Relaxed structures from a DFT study of the reaction AlCH3(g) → AlCH3* (adsorption of a growth species) on clean AlN(000-1)-2×2 with Al adatoms

They can include metastable forms and reference structures, such as a clean host or a free molecule. Learned potentials proposed many of the starting structures, and made any amorphous part.

A slab (Al52CH21N51), relaxed in r2SCAN+rVV10 with the first 45 atoms held:
125
Lattice="10.7519 0 0 -5.3759 9.3114 0 0 0 27.5" pbc="T T F"
H 0.842 0.057 6
H 2.317 0.795 6
H 7.594 2.252 6
H 6.218 3.161 6
H 7.692 3.899 6
H 2.218 5.356 6
H 0.842 6.265 6
H 2.317 7.003 6
H -3.158 8.459 6
N 1.792 0 6.337
N 7.168 3.104 6.337
N 1.792 6.208 6.337
H 7.168 0 6.707
H -0.896 1.552 6.707
H 4.48 1.552 6.707
H 1.792 3.104 6.707
H -0.896 4.656 6.707
H 4.48 4.656 6.707
H -3.584 6.208 6.707
H -0.896 7.76 6.707
H 4.48 7.76 6.707
Al 1.792 0 8.287
Al 7.168 0 8.287
Al -0.896 1.552 8.287
Al 4.48 1.552 8.287
Al 1.792 3.104 8.287
Al 7.168 3.104 8.287
Al -0.896 4.656 8.287
Al 4.48 4.656 8.287
Al -3.584 6.208 8.287
Al 1.792 6.208 8.287
Al -0.896 7.76 8.287
Al 4.48 7.76 8.287
N 3.584 0 8.875
N 8.96 0 8.875
N 0.896 1.552 8.875
N 6.272 1.552 8.875
N -1.792 3.104 8.875
N 3.584 3.104 8.875
N 0.896 4.656 8.875
N 6.272 4.656 8.875
N -1.792 6.208 8.875
N 3.584 6.208 8.875
N -4.48 7.76 8.875
N 0.896 7.76 8.875
Al 6.273 4.658 10.748
Al 0.895 1.547 10.754
Al 6.275 1.549 10.756
Al -1.79 3.1 10.759
Al 3.578 3.11 10.751
Al 0.897 4.661 10.775
Al -1.787 6.214 10.756
Al 3.581 6.207 10.768
Al -4.483 7.766 10.771
Al 0.899 7.754 10.756
Al -1.796 9.31 10.759
Al 3.587 9.303 10.762
N 4.478 1.553 11.341
N 1.794 0.011 11.397
N -0.888 1.549 11.385
N 1.782 3.09 11.373
N 7.164 3.109 11.363
N -0.903 4.653 11.357
N 4.492 4.657 11.381
N 1.793 6.22 11.401
N 7.165 6.206 11.362
N 4.478 7.748 11.384
N -0.883 7.773 11.391
N 1.786 9.3 11.375
Al 4.465 1.57 13.196
Al 7.171 3.116 13.229
Al -0.904 4.656 13.234
Al -3.57 6.225 13.234
Al 1.785 0.023 13.289
Al 9.86 1.533 13.274
Al 1.759 3.083 13.256
Al 4.493 4.661 13.267
Al 1.802 6.211 13.304
Al 4.468 7.72 13.277
Al -0.868 7.785 13.283
Al 1.788 9.274 13.253
N 6.265 1.55 13.782
N 3.568 3.105 13.806
N 8.938 3.086 13.837
N 0.888 4.649 13.789
N -1.783 6.235 13.805
N -4.469 7.764 13.825
N 3.571 9.296 13.83
N 3.6 0.043 13.879
N 6.315 4.669 13.934
N 3.588 6.159 13.915
N 0.875 1.54 14.011
N 0.898 7.762 14.023
Al 6.201 1.486 15.593
Al 3.487 3.136 15.65
Al 0.814 4.647 15.647
Al 3.643 0.165 15.742
Al -1.742 3.183 15.697
Al -1.703 6.15 15.659
Al 6.151 7.774 15.68
Al 3.616 9.165 15.688
Al 6.361 4.762 15.829
Al 3.617 6.158 15.87
Al 0.863 1.57 16.009
Al 0.914 7.704 16.028
N -0.906 4.659 16.209
N 4.515 1.7 16.336
N 4.469 7.705 16.258
N 7.203 0.092 16.421
N 9.681 1.533 16.43
N 1.774 3.198 16.391
N 4.578 4.509 16.434
N -3.487 6.346 16.386
N -1.012 7.812 16.442
N -3.52 9.23 16.445
N 7.108 2.972 16.512
N 1.806 6.051 16.453
Al -2.686 7.771 17.25
Al 8.052 1.497 17.321
Al 5.236 3.05 17.504
Al 2.074 4.607 17.897
C 5.59 2.774 19.39
H 6.287 1.93 19.535
H 6.05 3.649 19.857
H 4.689 2.531 19.959

A slab (Al52CH21N51), relaxed in r2SCAN+rVV10 with the first 45 atoms held:
125
Lattice="10.7519 0 0 -5.3759 9.3114 0 0 0 27.5" pbc="T T F"
H 0.842 0.057 6
H 2.317 0.795 6
H 7.594 2.252 6
H 6.218 3.161 6
H 7.692 3.899 6
H 2.218 5.356 6
H 0.842 6.265 6
H 2.317 7.003 6
H -3.158 8.459 6
N 1.792 0 6.337
N 7.168 3.104 6.337
N 1.792 6.208 6.337
H 7.168 0 6.707
H -0.896 1.552 6.707
H 4.48 1.552 6.707
H 1.792 3.104 6.707
H -0.896 4.656 6.707
H 4.48 4.656 6.707
H -3.584 6.208 6.707
H -0.896 7.76 6.707
H 4.48 7.76 6.707
Al 1.792 0 8.287
Al 7.168 0 8.287
Al -0.896 1.552 8.287
Al 4.48 1.552 8.287
Al 1.792 3.104 8.287
Al 7.168 3.104 8.287
Al -0.896 4.656 8.287
Al 4.48 4.656 8.287
Al -3.584 6.208 8.287
Al 1.792 6.208 8.287
Al -0.896 7.76 8.287
Al 4.48 7.76 8.287
N 3.584 0 8.875
N 8.96 0 8.875
N 0.896 1.552 8.875
N 6.272 1.552 8.875
N -1.792 3.104 8.875
N 3.584 3.104 8.875
N 0.896 4.656 8.875
N 6.272 4.656 8.875
N -1.792 6.208 8.875
N 3.584 6.208 8.875
N -4.48 7.76 8.875
N 0.896 7.76 8.875
Al 3.578 3.106 10.749
Al 6.275 4.658 10.746
Al 0.893 1.548 10.755
Al 6.278 1.55 10.758
Al -1.791 3.102 10.764
Al 0.893 4.659 10.773
Al -1.788 6.21 10.76
Al 3.579 6.209 10.764
Al -4.479 7.766 10.77
Al 0.897 7.754 10.755
Al -1.795 9.308 10.759
Al 3.587 9.309 10.763
N 4.481 1.551 11.338
N 1.795 0.014 11.396
N -0.886 1.555 11.391
N 1.782 3.092 11.372
N 7.162 3.113 11.373
N -0.902 4.651 11.371
N 4.492 4.656 11.369
N 1.789 6.216 11.395
N 7.164 6.203 11.368
N -0.885 7.769 11.392
N 4.481 7.751 11.37
N 1.785 9.298 11.373
Al 4.484 1.558 13.192
Al 7.165 3.117 13.247
Al 4.493 4.66 13.244
Al -3.576 6.222 13.243
Al 1.792 0.031 13.287
Al 9.857 1.547 13.288
Al 1.759 3.084 13.253
Al -0.911 4.644 13.255
Al 1.787 6.206 13.29
Al 4.477 7.741 13.255
Al -0.869 7.775 13.284
Al 1.792 9.273 13.253
N 6.273 1.545 13.787
N 3.578 3.101 13.785
N 0.889 4.644 13.813
N -1.79 6.228 13.815
N -4.463 7.772 13.816
N 3.577 9.3 13.812
N 3.606 0.038 13.875
N 8.924 3.089 13.866
N 3.589 6.169 13.866
N 0.886 1.55 14.018
N 6.283 4.676 13.961
N 0.899 7.75 14.018
Al 6.274 1.479 15.611
Al 3.521 3.069 15.61
Al 3.669 0.147 15.737
Al 0.792 4.633 15.678
Al -1.71 6.13 15.668
Al 6.164 7.792 15.669
Al 3.617 9.211 15.677
Al -1.791 3.15 15.759
Al 3.624 6.232 15.758
Al 6.332 4.76 15.864
Al 0.848 1.568 16.022
Al 0.934 7.727 16.022
N -0.92 4.64 16.225
N 4.478 7.73 16.224
N 4.552 1.676 16.32
N 7.23 0.077 16.404
N 9.69 1.527 16.426
N 1.829 3.196 16.404
N 1.854 6.052 16.426
N -3.503 6.348 16.394
N -1.004 7.793 16.444
N -3.501 9.234 16.444
N 7.06 3.007 16.514
N 4.449 4.515 16.513
Al -2.682 7.769 17.248
Al 5.305 2.98 17.508
Al 8.126 1.384 17.565
Al 2.513 4.626 17.563
C 5.264 2.92 19.444
H 5.803 2.051 19.833
H 4.241 2.876 19.827
H 5.732 3.81 19.874

A slab (Al52CH21N51), relaxed in r2SCAN+rVV10 with the first 45 atoms held:
125
Lattice="10.7519 0 0 -5.3759 9.3114 0 0 0 27.5" pbc="T T F"
H 0.842 0.057 6
H 2.317 0.795 6
H 7.594 2.252 6
H 6.218 3.161 6
H 7.692 3.899 6
H 2.218 5.356 6
H 0.842 6.265 6
H 2.317 7.003 6
H -3.158 8.459 6
N 1.792 0 6.337
N 7.168 3.104 6.337
N 1.792 6.208 6.337
H 7.168 0 6.707
H -0.896 1.552 6.707
H 4.48 1.552 6.707
H 1.792 3.104 6.707
H -0.896 4.656 6.707
H 4.48 4.656 6.707
H -3.584 6.208 6.707
H -0.896 7.76 6.707
H 4.48 7.76 6.707
Al 1.792 0 8.287
Al 7.168 0 8.287
Al -0.896 1.552 8.287
Al 4.48 1.552 8.287
Al 1.792 3.104 8.287
Al 7.168 3.104 8.287
Al -0.896 4.656 8.287
Al 4.48 4.656 8.287
Al -3.584 6.208 8.287
Al 1.792 6.208 8.287
Al -0.896 7.76 8.287
Al 4.48 7.76 8.287
N 3.584 0 8.875
N 8.96 0 8.875
N 0.896 1.552 8.875
N 6.272 1.552 8.875
N -1.792 3.104 8.875
N 3.584 3.104 8.875
N 0.896 4.656 8.875
N 6.272 4.656 8.875
N -1.792 6.208 8.875
N 3.584 6.208 8.875
N -4.48 7.76 8.875
N 0.896 7.76 8.875
Al 8.959 0.005 10.749
Al 6.276 4.652 10.749
Al 3.58 0.007 10.773
Al 0.898 1.549 10.759
Al 6.27 1.551 10.773
Al 3.584 3.101 10.755
Al 8.961 3.095 10.768
Al 0.896 4.651 10.768
Al -1.79 6.211 10.755
Al 3.577 6.202 10.76
Al -4.474 7.766 10.758
Al 0.895 7.765 10.75
N -0.9 4.651 11.35
N 4.48 7.761 11.332
N 1.784 0.009 11.399
N -0.882 1.54 11.402
N 4.478 1.557 11.382
N 1.792 3.088 11.391
N 7.166 3.108 11.374
N 4.494 4.652 11.371
N 1.778 6.22 11.365
N 7.16 6.205 11.371
N -0.886 7.769 11.377
N 1.795 9.303 11.394
Al -0.898 4.648 13.223
Al 4.506 4.643 13.25
Al 1.75 6.226 13.242
Al 7.168 6.199 13.25
Al 4.475 7.757 13.181
Al 1.778 0.025 13.29
Al -0.867 1.531 13.299
Al 4.467 1.577 13.272
Al 1.8 3.094 13.287
Al 7.173 3.1 13.252
Al -0.889 7.78 13.262
Al 1.789 9.295 13.286
N 3.573 6.211 13.745
N 3.57 0.007 13.841
N 6.28 1.55 13.828
N 8.964 3.079 13.814
N 0.895 4.652 13.788
N -1.791 6.22 13.799
N 6.245 7.759 13.824
N 3.586 3.146 13.894
N 3.602 9.269 13.89
N 6.3 4.649 13.958
N 0.881 7.774 13.998
N 0.904 1.561 14.052
Al 0.813 4.651 15.649
Al 3.506 6.201 15.552
Al 3.613 0.125 15.705
Al 6.144 1.558 15.682
Al -1.714 3.176 15.667
Al -1.722 6.122 15.656
Al 6.17 7.736 15.662
Al 3.626 3.127 15.818
Al 3.638 9.149 15.758
Al 6.352 4.643 15.896
Al 0.86 7.757 15.986
Al 0.921 1.592 16.061
N -0.889 4.65 16.209
N 4.46 1.597 16.259
N 1.79 6.124 16.32
N 7.226 0.095 16.446
N 7.248 2.989 16.404
N 4.499 4.798 16.419
N -3.515 6.31 16.378
N 4.453 7.586 16.394
N -1.043 7.774 16.434
N -3.56 9.187 16.449
N 9.738 1.506 16.461
N 1.848 3.286 16.503
Al 8.053 1.556 17.248
Al -2.704 7.738 17.276
Al 2.394 4.839 17.666
Al 4.619 6.21 17.82
H -4.32 7.62 18.906
H 6.786 5.878 19.197
C 5.997 6.634 19.183
H 5.632 6.762 20.205

A slab (Al52CH21N51), relaxed in r2SCAN+rVV10 with the first 45 atoms held:
125
Lattice="10.7519 0 0 -5.3759 9.3114 0 0 0 27.5" pbc="T T F"
H 0.842 0.057 6
H 2.317 0.795 6
H 7.594 2.252 6
H 6.218 3.161 6
H 7.692 3.899 6
H 2.218 5.356 6
H 0.842 6.265 6
H 2.317 7.003 6
H -3.158 8.459 6
N 1.792 0 6.337
N 7.168 3.104 6.337
N 1.792 6.208 6.337
H 7.168 0 6.707
H -0.896 1.552 6.707
H 4.48 1.552 6.707
H 1.792 3.104 6.707
H -0.896 4.656 6.707
H 4.48 4.656 6.707
H -3.584 6.208 6.707
H -0.896 7.76 6.707
H 4.48 7.76 6.707
Al 1.792 0 8.287
Al 7.168 0 8.287
Al -0.896 1.552 8.287
Al 4.48 1.552 8.287
Al 1.792 3.104 8.287
Al 7.168 3.104 8.287
Al -0.896 4.656 8.287
Al 4.48 4.656 8.287
Al -3.584 6.208 8.287
Al 1.792 6.208 8.287
Al -0.896 7.76 8.287
Al 4.48 7.76 8.287
N 3.584 0 8.875
N 8.96 0 8.875
N 0.896 1.552 8.875
N 6.272 1.552 8.875
N -1.792 3.104 8.875
N 3.584 3.104 8.875
N 0.896 4.656 8.875
N 6.272 4.656 8.875
N -1.792 6.208 8.875
N 3.584 6.208 8.875
N -4.48 7.76 8.875
N 0.896 7.76 8.875
Al 0.897 1.546 10.749
Al -1.796 6.211 10.749
Al 3.586 0.001 10.773
Al 8.956 -0.001 10.755
Al 6.267 1.559 10.773
Al 3.587 3.102 10.756
Al 8.951 3.101 10.758
Al 0.905 4.659 10.76
Al 6.273 4.652 10.759
Al 3.588 6.205 10.768
Al -4.473 7.754 10.768
Al 0.892 7.763 10.75
N -0.898 4.656 11.332
N 1.789 0.004 11.374
N -0.889 1.558 11.371
N 4.476 1.556 11.383
N 1.788 3.09 11.37
N 7.164 3.115 11.399
N 4.494 4.648 11.391
N 1.788 6.226 11.366
N 7.171 6.189 11.402
N -0.89 7.752 11.395
N 4.486 7.761 11.35
N 1.779 9.307 11.377
Al -0.889 1.547 13.25
Al 1.79 3.075 13.25
Al -0.892 4.659 13.181
Al 1.797 6.253 13.242
Al 4.487 7.757 13.224
Al 7.147 0.004 13.263
Al 4.465 1.575 13.272
Al 7.153 3.128 13.29
Al 4.484 4.644 13.287
Al 7.172 6.172 13.299
Al -0.881 7.754 13.287
Al -3.584 9.305 13.253
N 0.898 4.667 13.745
N 8.949 0.005 13.799
N 6.273 1.567 13.842
N -1.778 3.127 13.824
N 3.588 6.206 13.789
N -4.461 7.744 13.814
N -1.794 9.303 13.828
N 3.547 3.123 13.894
N -1.765 6.171 13.89
N 0.888 1.524 13.958
N 0.891 7.78 13.999
N 6.26 4.654 14.053
Al 0.94 4.72 15.552
Al 3.629 6.277 15.65
Al 3.643 0.113 15.682
Al 6.15 1.589 15.706
Al -1.721 3.18 15.662
Al 6.17 7.728 15.668
Al 3.624 9.209 15.656
Al 3.543 3.079 15.818
Al -1.678 6.08 15.758
Al 0.867 1.477 15.896
Al 0.917 7.79 15.987
Al 6.224 4.654 16.062
N 4.482 7.751 16.21
N 4.451 1.591 16.259
N 1.865 6.167 16.321
N 7.23 0.135 16.436
N 9.733 1.544 16.377
N 7.264 3.021 16.45
N 1.66 3.159 16.42
N -0.733 4.592 16.394
N -1.007 7.757 16.446
N -3.525 9.185 16.405
N 4.294 4.698 16.504
N -3.485 6.286 16.461
Al -2.686 7.771 17.248
Al 8.092 1.556 17.278
Al 2.674 4.998 17.665
Al 0.374 3.761 17.822
H 8.994 2.896 18.897
H -0.429 1.713 19.188
C -0.689 2.775 19.179
H -0.622 3.149 20.203

A slab (Al52CH21N51), relaxed in r2SCAN+rVV10 with the first 45 atoms held:
125
Lattice="10.7519 0 0 -5.3759 9.3114 0 0 0 27.5" pbc="T T F"
H 0.842 0.057 6
H 2.317 0.795 6
H 7.594 2.252 6
H 6.218 3.161 6
H 7.692 3.899 6
H 2.218 5.356 6
H 0.842 6.265 6
H 2.317 7.003 6
H -3.158 8.459 6
N 1.792 0 6.337
N 7.168 3.104 6.337
N 1.792 6.208 6.337
H 7.168 0 6.707
H -0.896 1.552 6.707
H 4.48 1.552 6.707
H 1.792 3.104 6.707
H -0.896 4.656 6.707
H 4.48 4.656 6.707
H -3.584 6.208 6.707
H -0.896 7.76 6.707
H 4.48 7.76 6.707
Al 1.792 0 8.287
Al 7.168 0 8.287
Al -0.896 1.552 8.287
Al 4.48 1.552 8.287
Al 1.792 3.104 8.287
Al 7.168 3.104 8.287
Al -0.896 4.656 8.287
Al 4.48 4.656 8.287
Al -3.584 6.208 8.287
Al 1.792 6.208 8.287
Al -0.896 7.76 8.287
Al 4.48 7.76 8.287
N 3.584 0 8.875
N 8.96 0 8.875
N 0.896 1.552 8.875
N 6.272 1.552 8.875
N -1.792 3.104 8.875
N 3.584 3.104 8.875
N 0.896 4.656 8.875
N 6.272 4.656 8.875
N -1.792 6.208 8.875
N 3.584 6.208 8.875
N -4.48 7.76 8.875
N 0.896 7.76 8.875
Al 3.58 0.004 10.769
Al 0.898 1.547 10.752
Al 6.27 1.552 10.767
Al 3.585 3.106 10.755
Al 8.959 3.097 10.76
Al 0.901 4.657 10.769
Al 6.273 4.654 10.752
Al -1.792 6.214 10.751
Al 3.583 6.205 10.764
Al -4.481 7.763 10.767
Al 0.898 7.761 10.752
Al 3.582 9.308 10.76
N -0.901 4.654 11.337
N 1.785 0.007 11.391
N -0.883 1.547 11.381
N 4.477 1.558 11.369
N 1.79 3.088 11.378
N 7.164 3.109 11.374
N 4.492 4.656 11.389
N 1.791 6.223 11.381
N 7.163 6.202 11.371
N -0.883 7.766 11.38
N 4.477 7.752 11.368
N 1.785 9.304 11.387
Al 4.468 1.574 13.247
Al -0.904 4.655 13.199
Al -3.583 6.205 13.249
Al 4.468 7.737 13.246
Al 1.779 0.011 13.28
Al -0.877 1.537 13.267
Al 1.792 3.083 13.263
Al 7.17 3.106 13.252
Al 4.495 4.655 13.279
Al 1.791 6.228 13.265
Al -0.877 7.774 13.267
Al 1.779 9.3 13.276
N 3.58 0.009 13.832
N 6.268 1.557 13.828
N -1.786 3.093 13.805
N 0.894 4.655 13.753
N -1.787 6.218 13.803
N 6.268 7.754 13.828
N 3.58 9.302 13.832
N 3.574 3.128 13.872
N 3.574 6.184 13.872
N 0.894 1.549 14.018
N 6.303 4.656 13.968
N 0.894 7.763 14.016
Al 0.794 4.655 15.577
Al 3.628 0.132 15.689
Al 6.138 1.57 15.683
Al -1.711 3.183 15.659
Al -1.711 6.128 15.657
Al 6.137 7.74 15.684
Al 3.628 9.178 15.689
Al 3.587 3.089 15.766
Al 3.586 6.223 15.762
Al 6.384 4.655 15.896
Al 0.885 1.556 16.004
Al 0.884 7.756 16.003
N -0.878 4.656 16.217
N 4.453 1.603 16.283
N 4.453 7.707 16.286
N 7.212 0.109 16.43
N 9.731 1.53 16.425
N 7.256 2.995 16.406
N 1.777 3.235 16.428
N 4.541 4.657 16.438
N 1.776 6.078 16.425
N -3.496 6.316 16.405
N -1.021 7.781 16.424
N -3.54 9.201 16.431
Al 8.066 1.547 17.229
Al -2.686 7.764 17.228
Al 2.094 4.659 17.654
Al 4.494 4.681 18.282
H 6.952 4.659 18.976
C 6.002 4.7 19.513
H 5.99 5.605 20.127
H 5.953 3.849 20.199

A slab (Al52CH21N51), relaxed in r2SCAN+rVV10 with the first 45 atoms held:
125
Lattice="10.7519 0 0 -5.3759 9.3114 0 0 0 27.5" pbc="T T F"
H 0.842 0.057 6
H 2.317 0.795 6
H 7.594 2.252 6
H 6.218 3.161 6
H 7.692 3.899 6
H 2.218 5.356 6
H 0.842 6.265 6
H 2.317 7.003 6
H -3.158 8.459 6
N 1.792 0 6.337
N 7.168 3.104 6.337
N 1.792 6.208 6.337
H 7.168 0 6.707
H -0.896 1.552 6.707
H 4.48 1.552 6.707
H 1.792 3.104 6.707
H -0.896 4.656 6.707
H 4.48 4.656 6.707
H -3.584 6.208 6.707
H -0.896 7.76 6.707
H 4.48 7.76 6.707
Al 1.792 0 8.287
Al 7.168 0 8.287
Al -0.896 1.552 8.287
Al 4.48 1.552 8.287
Al 1.792 3.104 8.287
Al 7.168 3.104 8.287
Al -0.896 4.656 8.287
Al 4.48 4.656 8.287
Al -3.584 6.208 8.287
Al 1.792 6.208 8.287
Al -0.896 7.76 8.287
Al 4.48 7.76 8.287
N 3.584 0 8.875
N 8.96 0 8.875
N 0.896 1.552 8.875
N 6.272 1.552 8.875
N -1.792 3.104 8.875
N 3.584 3.104 8.875
N 0.896 4.656 8.875
N 6.272 4.656 8.875
N -1.792 6.208 8.875
N 3.584 6.208 8.875
N -4.48 7.76 8.875
N 0.896 7.76 8.875
Al 3.582 0.003 10.767
Al 8.957 0.001 10.755
Al 0.899 1.547 10.752
Al 6.275 1.552 10.764
Al 3.588 3.103 10.76
Al 8.956 3.1 10.769
Al 0.902 4.654 10.76
Al 6.269 4.655 10.752
Al -1.798 6.21 10.751
Al 3.585 6.209 10.767
Al -4.481 7.764 10.769
Al 0.897 7.758 10.753
N -0.893 4.659 11.337
N 1.789 0.009 11.391
N -0.881 1.546 11.377
N 4.488 1.55 11.369
N 1.79 3.09 11.38
N 7.155 3.112 11.381
N 4.49 4.659 11.387
N 1.789 6.214 11.374
N 7.156 6.199 11.381
N -0.889 7.761 11.371
N 4.477 7.765 11.368
N 1.785 9.302 11.389
Al 4.506 1.551 13.248
Al -0.892 4.663 13.199
Al -0.895 7.757 13.249
Al 4.467 7.781 13.245
Al 1.789 0.016 13.28
Al -0.878 1.542 13.262
Al 1.795 3.08 13.267
Al 7.15 3.114 13.266
Al 4.496 4.661 13.277
Al 1.789 6.207 13.253
Al 7.146 6.198 13.267
Al 1.784 9.299 13.278
N 3.591 0 13.828
N -1.791 3.106 13.752
N 3.594 3.103 13.831
N 0.902 4.645 13.804
N -1.804 6.208 13.804
N 3.582 6.214 13.828
N 6.266 7.767 13.833
N 8.945 0.021 13.869
N 6.299 1.548 13.874
N 0.9 1.552 14.016
N 6.27 4.659 14.018
N 0.88 7.733 13.968
Al -1.741 3.192 15.575
Al 3.667 0.107 15.683
Al 3.677 3 15.688
Al 0.786 4.625 15.659
Al -1.764 6.098 15.658
Al 3.635 6.333 15.684
Al 6.134 7.788 15.69
Al 6.258 1.555 15.768
Al 3.597 9.303 15.759
Al 0.84 7.662 15.896
Al 0.899 1.564 16.002
Al 6.281 4.663 16.005
N -0.906 4.64 16.218
N 4.537 1.55 16.283
N 4.448 7.81 16.285
N 9.752 1.631 16.424
N 7.29 3.051 16.428
N 1.873 3.201 16.424
N 4.363 4.673 16.431
N 1.842 6.077 16.406
N -3.541 6.326 16.425
N -1.034 7.738 16.407
N -3.511 9.218 16.43
N 1.764 9.256 16.437
Al 2.691 4.651 17.228
Al -2.694 7.76 17.228
Al 8.366 2.068 17.653
Al 1.828 9.277 18.28
H 0.552 7.181 18.996
C 1.146 7.936 19.516
H 1.981 7.431 20.011
H 0.534 8.385 20.303
